HISS run on Ga dangling bond (backed by three As) with Ge in place of the Ga near the interface of Al2O3 on In0.5Ga0.5As(110), 0.8-Å depth in In0.5Ga0.5As relative to interface 2, where the lower (110) face of In0.5Ga0.5As meets Al2O3 (remark: one site in one model; shallow levels aren't counted) finished: charge state with minimum formation energy at the In0.5Ga0.5As VBM = 2 e, equilibrium charge state with EF at the conduction band edge of In0.5Ga0.5As = 0.00 e
B3LYP-D4/C-PCM run on fourth transition state in the aqueous cleavage of the Si-O bond of Si(OH)3-OC2H5 (a cluster model of deposited SiO2) by water, 3 further explicit waters, in pure water, associative path; at this point: Si-O breaks finished: Si(central)–O(leaving) bond length = 2.243 Å, magnitude of the imaginary wavenumber = 124 1/cm
RPBE//r2SCAN+rVV10 run on adsorbate-free InP(111)A in its (2×2) phase, reaction As4(g) → As4* (adsorption of a growth species), surface supercell of 1.80 nm² (remark: not checked against measurements) finished: adsorption energy Ead (more negative means stronger binding) = 0.13 eV
PBEsol on rescaled r2SCAN geometries run on excess oxygen atom in a-TiB2, single cell, highest saddle of the easiest percolating path, neighbours B 1.75, Ti 2.00, Ti 2.02, Ti 2.02 Å, no ZPE (remark: not checked against measurements; for H in metallic glasses such barriers are mostly above the measured ones; a learned potential made the glass) finished: activation energy Qp for permeation from gaseous triplet O2 on a per-atom basis = -0.82 eV, diffusion activation energy = 2.95 eV
PBEsol ΔSCF on r2SCAN+rVV10 geometries run on 0.25 ML O(fcc)/Ir(111)-(2×2), C atom (bonded to 3 H and Si; one of 3 alike) of intact adsorbed SiMe3(OH), adsorbed at a surface density of 0.98 × 10¹⁴ per cm² (remark: not checked against measurements) finished: core-level C 1s binding-energy shift (relative to C bonded to 3 H and Si in gaseous SiMe3(OH), after adding the adsorbate-free surface's work function) = -0.46 eV
RPBE//rev-vdW-DF2 run on AlI3 adsorbed on an aluminum-terminated Al3Ta(110) slab precovered with 15.1 fluorine atoms per nm², A = 1.4 nm² (remark: the same calculation in rev-vdW-DF2 missed its lab check on clean surfaces; the surface itself rearranges; the layer rearranges into a lower form than its reference; it may split as it lands; the layer has a lower arrangement that the search missed; the search may have missed a lower arrangement of the layer; may include a further rebuilding of the surface) finished: binding energy to the surface (negative if bound) = 0.52 eV
CCSD(T)//ωB97X-D3(BJ) run on gas-phase dissociative electron attachment e⁻ + LaPhCl2 → LaPhCl + Cl⁻ (remark: not checked against measurements) finished: thermochemical threshold at 0 K = 1.75 eV
LDA run on bilayer of GaSe-type GaInTe2 (Te-Ga-In-Te from the bottom) on GaSe-type GaInTe2 (Te-In-Ga-Te from the bottom) sliding from AbbA BccB to AbbA CaaC stacking, stacking sequence read from the bottom up, capital letters denote anions (remark: not checked against measurements) finished: shear DW energy (FK model) = 0.796 eV/nm, tensile domain wall energy (Frenkel-Kontorova model) = 1.298 eV/nm, domain wall (DW) width (tensile type, Frenkel-Kontorova estimate) = 5.13 nm
RPBE run on an O vacancy near the interface of orthorhombic HfO2(100) on amorphous SiO2, 3.0 Å into the orthorhombic HfO2 from interface 1, total charge 0, reaction: among the atoms of the O vacancy + H2, a step that breaks Hf-H and forms Hf-H and Hf-H (remark: one path at one site in one model; not checked against measurements) finished: EFS relative to neutral site + H2(g) = -0.50 eV
r2SCAN ΔSCF on r2SCAN+rVV10 geometries run on α-cristobalite SiO2(101) surface with 4.9 single silanol groups per nm², C atom (in C8H23OSb2Si2; bonded to 3 H and C) of the adsorbed product of the step O-Sb(OEt)2* + Sb(SiMe3)3 → O-Sb(OEt)(Sb(SiMe3)2)* + SiMe3(OEt) (earlier: Sb(OEt)3 binds at O-H and loses OEt as EtOH), adsorbed at a surface density of 0.61 × 10¹⁴ per cm² (remark: its lab check passed, but had no case like this; the product may have lower forms; less sure, as electrons probably drifted into a level that the hole pulls down) finished: C 1s binding energy (referenced to the vacuum level of the adsorbate-free surface, calibrated to one measured line) = 290.26 eV
rev-vdW-DF2 run on Al(CH3)3Cl* + Cu* → Al(CH3)2Cl* + Cu(CH3)* on η2-CuAl(001) (axes b < c < a) with mixed Al/Cu termination finished: Al–C distance in the transition state, breaking bond = 3.20 Å, dTS(C-Cu), forming bond = 1.98 Å, imaginary frequency of the transition state (magnitude, rigid slab) = 68 1/cm, net Bader charge of the adsorbate at the transition state = -0.88 e, ZPE correction to Ea,fwd = -0.04 eV
transition-state theory on r2SCAN+rVV10 run on glassy SiO_x at x = 1.75 (Si40O70 structural model), reaction Si-O + HBr → Si-Br + H-O of one molecule with one Si-O bond, one reaction site chosen for its low-lying saddle point, scissile bond 1.65 Å, target Si with a first shell of 3 O and 1 Si, leaving O shared by 2 Si at an angle of 135° (remark: not checked against measurements; the glass is a bond-switching model; may be several orders of magnitude too high; rough, as the saddle's unstable mode wasn't resolved; no tunnelling or back reaction) finished: log₁₀ k (k in s⁻¹, from the reactant complex, 25 °C) = 2.8, log₁₀ k_eff (effective rate per bond in s⁻¹, equilibrium with 1 bar gas, 25 °C) = -2.3
HSE06 run on HfZrO4 in No. 7, Ta(Hf) defect, polar orthorhombic phase, Hf and Zr in alternate (001) planes, charge 0, spin 1/2, about C1 symmetry, nucleus: Hf with 7 O at 2.03 to 2.27 Å, 3.77 Å from the atom with the most spin finished: net unpaired spin inside the atomic Voronoi polyhedron = 0.005 electrons, atomic d spin population ρd (PAW sphere) = 0.004 electrons
r2SCAN run on 4H-SiC in P63mc, O on C's site next to Ti on Si's site, 4H polytype, charge 0, on the C site with 4 Si at 1.88 to 1.90 Å and the Si site with 4 C at 1.88 to 1.89 Å (remark: such values missed their lab check; the ground state's spin is unsure) finished: initial-state C 1s core-level binding energy shift relative to the pristine crystal for an atom 3.3 Å from the defect center = -0.05 eV, initial-state chemical shift of the Si 2p binding energy with respect to the defect-free host, averaged over 2 atoms located 3.5 Å from the center of the defect = -0.01 eV, initial-state chemical shift of the C 1s binding energy with respect to the defect-free host, averaged over 2 atoms located 3.7 Å from the center of the defect = 0.08 eV, initial-state Si 2p core-level binding energy shift relative to the pristine crystal for an atom 3.7 Å from the defect center = 0.06 eV
r2SCAN run on CdTe in F-43m, interstitial Ag at the Cd core of the Frank partial of interstitial type, Burgers vector 1/3⟨111⟩, line along ⟨110⟩, fault plane (111), lowest core structure found, one defect per 18.5 Å of line (remark: this method missed its lab check in Si; includes the potential of a charged line, which depends on the cell) finished: dislocation binding energy of the defect with charge +1, positive if attractive = 0.69 eV
rev-vdW-DF2 run on Si0.5Ge0.5(100), with OH on each dimer's Si and H on its Ge, on alternate sides of the row, band of the Si-O stretch of OH bonded to Si (mixed with the bend of OH bonded to Si; motion of the slab's own bonds; 2 modes per cell) at the reacting site after the step O-H* + SiMe3(NMe2) → O-SiMe3* + HNMe2, 1.2 nm² cell (remark: not checked against measurements; one random arrangement of the alloy; the product may have lower forms) finished: IR intensity per cell from the dynamic dipole normal to the surface = 86 km/mol
RPBE//rev-vdW-DF2 run on Hf(CH3)* → Hf* + CH3* (HfSi(210), b < c < a, Si-terminated) finished: forward activation barrier from the adsorbed reactant = 1.41 eV
r2SCAN+rVV10 run on clean Mo(110), band of the wag of H bonded to Mo and Si (2 modes per cell) at the reacting site after the step SiH2Cl2 → SiH2Cl* + Cl*, simulation cell of 1.1 nm² (remark: not checked against measurements; the product may have lower forms) finished: IR intensity per cell from the dynamic dipole normal to the surface = 0.5 km/mol
PBEsol run on zinc-blende AlAs in F-43m, Ni on Al's site, neutral, 3 unpaired electrons finished: on-site force constant of Ni along the softest direction = 8.7 eV/Å², on-site force constant of Ni along the intermediate principal axis = 8.8 eV/Å², on-site IFC of Ni (stiffest axis) = 8.8 eV/Å²
RPBE//r2SCAN+rVV10 run on initially bare rutile GeO2(110), after replacing 2.8 O per nm² by 2 Cl each, reaction O(surface) + Cl2(g) → 2 Cl(surface) + 1/2 O2(g), 1.07 nm² cell (remark: not checked against measurements; sensitive to the slab's thickness) finished: avg. reaction energy, zero to current coverage = 0.31 eV
HSE06 ΔSCF on r2SCAN+rVV10 geometries run on bare monoclinic HfO2(001), C atom (in C4H10AlO; bonded to 3 H and C; one of 2 alike) of reacted AlMe2(OiPr) (split into C4H10AlO (on Hf and O) and CH3 (on Hf)), coverage 0.95 per nm² (remark: its lab check passed, but had no case like this; the surface is metastable, as it has a lower form; other products may be lower) finished: C 1s binding energy (referenced to the vacuum level of the adsorbate-free surface, calibrated to one measured line) = 290.31 eV
a mean-field microkinetic model on rev-vdW-DF2 (worse than guessing on published processes) run on thermal MoSi2 ALD cycle MoBr4/purge/SiH2I2/purge on Si-terminated hex-MoSi2(10-11), doses: 10 Pa for 2 s then 100 Pa for 10 s, with 5 s purges (remark: this model missed its lab check; growth from the precursor alone may be false; some by-products' volatility is assumed; saturation is unsure, as dense layers rebuild the surface; self-limited growth; the amount may depend on the film's assumed reach) finished: net Mo GPC at 400 °C = 12 atoms/nm², net Si GPC at 400 °C = 24 atoms/nm²
harmonic transition-state theory on RPBE//rev-vdW-DF2 run on reaction Sc(Me-amd)Cp2* → Sc(CH3NC(CH3)NCH2)Cp2* + H* on Al/Sc-terminated Al3Sc(111) precovered with 2.0 (Cp) per nm², 2.03 nm² cell, Me-amd: N,N'-dimethylacetamidinate (remark: any barrier to entering the layer is left out; may be too fast, as any rise to the separated fragments isn't counted) finished: common logarithm of the reaction probability per surface collision from the gas phase at 300 °C, layer blocking not included = -22.2
PBEsol on r2SCAN+rVV10 geometries run on shorted capacitor of wurtzite Al0.67Sc0.33N (0001) on Pt(111) and under Hf-ended HfN(111), 8 cation planes thick, ordered alloy with zigzag chains of the rarer cation, fcc Pt and rock-salt HfN strained to fit the film, abrupt single-domain model (remark: not checked against measurements; a band edge may be pinned at the Fermi level) finished: polarisation-induced change in mean electron barrier Δφn (both interfaces, up state minus down state) = -0.55 eV
ωB97X-D3(BJ) run on oxidative addition reaction CoH(PF3)3 + H2 → CoH3(PF3)3 in the gas phase finished: H–H distance of the broken bond in the product = 1.84 Å, product-state H–H bond order from Mayer analysis (bond broken in the reaction) = 0.04, new Co–H bond length in the product = 1.46 Å, Mayer bond order between the newly bonded Co and H atoms in the product = 0.71, partial charge on the product's cobalt atom (Hirshfeld scheme) = -0.23 e
DD-r2SCAN run on MgO in Fm-3m, Ni on Mg's site, net spin 0 μB at charge +2 and 1 μB at charge +1 (remark: a lower electronic state was found; such barriers missed their lab check, and real ones can be far lower) finished: classical barrier for hole capture at charge state +1 (configuration-coordinate diagram) = 0.04 eV, nonradiative hole capture barrier in the Marcus approximation, charge state +1 before capture = 0.04 eV
LDA run on Al,V co-doped antipolar orthorhombic Pbca ZrO2 with 6.25% Al and 6.25% V on the cation sites, zero stress, one Zr28Al2V2O64 special quasirandom structure (SQS) (remark: not checked against measurements) finished: smallest pseudocubic lattice constant = 4.935 Å, middle pseudocubic lattice parameter = 4.998 Å, longest pseudocubic lattice parameter = 5.161 Å
r2SCAN run on α-Al2O3 in R-3c, Pt on Al's site, in its lowest form at each charge (remark: not checked against measurements) finished: relaxation volume ΔV_rel of the 0 charge state = 9.4 Å3
HSE06 on r2SCAN geometries run on amorphous In-Ga-Zn-O (In:Ga:Zn = 5:1:6), Zn atom (bonded to 5 O; 3.20 Å from the defect) at an O vacancy with one H 2.4 Å away (charge -1; as H on metal; the missing O was bonded to 1 In and 2 Zn; the metals nearest to the vacant site are Zn at 1.5 Å, Zn at 1.6 Å, In at 2.4 Å, Zn at 2.8 Å and Zn at 2.9 Å) (remark: such values missed their lab check; a learned potential made the glass; it may ionize in a larger cell; metals trap two of the electrons, and in HSE06 such forms are almost never as stable as charge +1) finished: ⁶⁷Zn NMR quadrupolar coupling parameter C_Q = 13.9 MHz
LDA run on substitutional Co on the Al site at the Σ5(210)[001] symmetric tilt grain boundary of CsCl-type NiAl, with 5.45 solute atoms per square nanometre finished: μ(Co solute) = 1.21 μ_B
r2SCAN+rVV10 run on clean Ta(110), C atom (in CO; bonded to O, and to 3 Ta of the surface) of reacted CO2 (split into CO (on Ta) and O (on Ta)), adsorbed at a surface density of 0.81 × 10¹⁴ per cm² (remark: other products may be lower) finished: d(C–O) = 1.35 Å, d_min(C_ads–Ta_surf) = 2.00 Å, longest C–Ta bond length to the surface = 2.21 Å, height above the topmost non-hydrogen atom of the adsorbate-free surface = 1.3 Å
RPBE run on Mg diffusion along the Cu(111)/β-Si3N4(0001) coincidence interface, 9:1 lattice match, 0° rotation, strains of -0.3% and -0.3% in Si3N4 (remark: the same calculation in r2SCAN missed its lab check; an idealized interface) finished: substitutional Mg energy relative to the most stable Mg site there = 0.00 eV, E(Mg_Cu + V_Cu pair) − E(most stable Mg state there) = 0.31 eV